DFT results

| Crystal | Case | Theory | Remark | ¹⁷O quadrupole coupling constant (C_Q) [MHz] | Asymmetry parameter η of the electric field gradient tensor |
|---|---|---|---|---|---|
| amorphous InGaZnO4 | O atom (bonded to 1 In, 2 Ga and 1 Zn; 3.07 Å from the defect) at interstitial H (charge -1; as H on metal; nearest metals In at 1.9 Å, In at 2.2 Å, Ga at 2.6 Å, Ga at 2.6 Å and Zn at 2.8 Å) | r²SCAN | such values missed their lab check; a learned potential made the glass; usually not the lowest form at this charge | -3.43 | 0.62 |